Compound, Symmetry, Method, Result
GaRuMnV, P4mm, DFT (r2SCAN), Curie temperature 1120 K; mean-field ordering temperature 1720 K; Curie–Weiss temperature -1360 K; spin wave (SW) bandwidth W_SW 789 meV
ScY5S6, C2/m, DFT (r2SCAN), volume 20.6 Å3/atom